Compound & Symmetry & System & Functional & Remark & Result \\
\hline
Ba$_3$HfMn$_2$O$_9$ & P3m1, #156 & - & SevenNet-l3i5 (machine-learned potential) & without LO-TO splitting & top zone-centre optical mode 687 cm^-1 \\
palladium diselenide (PdSe$_2$) & Pa$\bar{3}$, #205 & at a pressure of 6 GPa & HSE03 & - & average DOS within approximately ±0.4 eV of the Fermi level 0.487 states/eV per atom \\
SnPt$_2$SSe$_5$ & P3m1, #156 & - & rev-vdW-DF2 & - & average DOS within approximately ±0.2 eV of the Fermi level 0.160 states/eV per atom \\
orthorhombic BeAg2GeTe4 & Ama2 & - & HSE06 & - & computed E$_g$ 0.40 eV \\
HfPd$_4$Al$_3$ & R$\bar{3}$m, #166 & - & PET-OMAD-S (machine-learned potential) & - & V/N 15.1 Å³ per atom \\
ordered SnHgS$_{0.5}$Se$_{0.5}$Te & R3m, #160 & - & PET-OMat-S (machine-learned potential) & - & V/N 27.8 Å³ per atom \\
lithium chromium oxide (LiCrO$_2$) & C2/m, #12 & under biaxial strain of -1.5% in the (001) plane & rigid-ion Morse (force field) & doubtful: it relaxed to a cell whose proportions differ from the given one's by over 8% & energy relative to the unstrained structure 5.246 meV per atom; average in-plane normal stress (+ tensile, − compressive) -6.514 GPa \\
Ba$_2$CN$_2$Cl$_2$ & C2/m, #12 & - & PBEsol & - & θ$_D$ from elastic constants 211.2 K \\
Tl$_2$CdPbS$_4$ & P4/nbm, #125 & - & r2SCAN & doubtful: the gap is so narrow that the bands may be inverted & direction-averaged hole mass m$_h$ (harmonic mean) 0.578 m0 \\
V$_2$B & I4/mcm, #140 & - & PBEsol & - & formation energy per atom -0.60 eV atom⁻¹ \\
MgScPt4Ga2 & Amm2 & - & PBEsol & - & formation energy per atom -0.85 eV atom⁻¹ \\
YZnIn & C2/m, #12 & - & LDA & doubtful: it includes the strain energy of another functional's geometry & formation energy per atom -0.52 eV atom⁻¹ \\
Ta$_2$MnSe$_4$ & C2/m, #12 & uud state & PBEsol & - & average DOS within approximately ±0.4 eV of the Fermi level 0.416 states/eV per atom; near-E$_F$ spin polarization 0.78 %; maximum local spin moment 3.900 μB; energy difference ΔE with respect to the FM-initialised solution -47.75 meV per Mn atom \\
TiRu$_5$Al$_4$ & P4/mmm, #123 & - & MS-PBEl & - & average DOS within approximately ±0.2 eV of the Fermi level 0.731 states/eV per atom \\
TiAl$_3$Cu$_{12}$ & Fmm2, #42 & uniaxial strain ε = +1% along [100] & optPBE-vdW & - & computed E$_g$ 0.00 eV \\
TiW4Si3C8 & P3m1 & - & PET-MAD-S 1.6 (machine-learned potential) & - & incompressibility 217 GPa \\
C$_{14}$H$_{18}$Br$_2$At$_2$N$_2$ & P$\bar{1}$, #2 & +1.5% [100] uniaxial strain, lateral dimensions fixed & B1WC & - & computed direct band gap 3.472 eV \\
WCo$_7$ & I4/mmm, #139 & - & PBEsol & - & ρ$_{calc}$ 11.48 g/cm³; average nearest-neighbour interatomic distance 2.437 angstrom; lattice parameter a 3.533 angstrom; length of lattice vector c 13.81 angstrom; average Co-site bond length (12 nearest neighbors) 2.476 angstrom \\
VReSe$_4$ & Cm, #8 & at a pressure of 4 GPa & r2SCAN+D3(BJ) & - & lattice parameter a 12.42 angstrom; lattice constant b 3.214 angstrom; length of lattice vector c 5.765 angstrom; ρ$_{calc}$ 8.180 g/cm³; average nearest-neighbour interatomic distance 2.464 angstrom \\
C20H18 & C2 & +1.2% biaxial strain in the (001) plane & HLE16 & - & computed direct band gap 3.448 eV \\
Sc$_2$Ni$_3$ & Cmce, #64 & - & OFR2 & - & computed E$_g$ 0.00 eV \\
Al$_2$Se$_5$ & C2/m, #12 & at a pressure of 4.5 GPa & r2SCAN+rVV10 & doubtful & direction-averaged hole mass m$_h$ (harmonic mean) 0.803 m0 \\
La2Ni2SnSiN2 & P4mm & - & PET-OMat-S (machine-learned potential) & - & formation energy per atom -0.93 eV atom⁻¹ \\
La$_2$Rh$_4$NiAs$_3$ & P$\bar{4}$m2, #115 & - & PBEsol & doubtful & near-E$_F$ spin polarization -15.70 %; maximum local spin moment 0.343 μB \\
Ti$_3$Mo$_4$ & I4/mmm, #139 & under biaxial strain of -0.8% in the (001) plane & r2SCAN & - & average DOS within approximately ±0.2 eV of the Fermi level 0.982 states/eV per atom; energy relative to the unstrained structure 2.343 meV per atom; average in-plane normal stress (+ tensile, − compressive) -2.941 GPa \\
HgVC$_4$N$_4$S$_4$ & I$\bar{4}$, #82 & - & r2SCAN & - & V/N 21.5 Å³ per atom \\
LaPdInGa$_2$ & Imm2, #44 & - & r2SCAN & - & V/N 21.7 Å³ per atom \\
TiVNbN$_3$ & P3m1, #156 & using the TiVCrN$_3$ cell parameters & SCAN & - & average DOS within approximately ±0.2 eV of the Fermi level 0.538 states/eV per atom \\
LaSc$_3$As$_4$Se$_4$ & Pm, #6 & - & PET-MAD-S 1.6 (machine-learned potential) & - & V/N 21.5 Å³ per atom \\
GeBi$_2$Se$_4$ & R$\bar{3}$m, #166 & - & PBEsol & - & average DOS within approximately ±0.2 eV of the Fermi level 0.432 states/eV per atom \\
Rb2NaZnF6 & Fm-3m & - & PBEsol & without LO-TO splitting & top zone-centre optical mode 442 cm^-1 \\
Ag$_2$SiSe$_2$S & Cmc2$_1$, #36 & - & r2SCAN & - & direction-averaged hole mass m$_h$ (harmonic mean) 0.916 m0 \\